Simulation summary

| Crystal | Symmetry | Method | Formation energy [eV/atom] |
|---|---|---|---|
| CaZn2O3 | Immm, No. 71 | r2SCAN+rVV10 | -2.1 |
| ZnAl2GeN4 | I-42m | r2SCAN meta-GGA | -1.0 |
| Ti4H9 | I4/mmm, No. 139 | r2SCAN meta-GGA | -0.5 |
| Ti8C3N2 | R-3m, No. 166 | r2SCAN meta-GGA | -1.2 |